compound; symmetry; functional; total magnetic moment per atom [μ_B/atom]
tetragonal Ba4SnSb4; P42/nmc, No. 137; r2SCAN+rVV10; 0.00